Calculated properties

crystal  space group  system  method  atomic volume [Å3/atom]
CsLiCu2Br4  I222  +1% uniaxial strain along [100]  vdW-DF3-opt1  30
Nb₅W  Cmmm  -  r2SCAN-L  18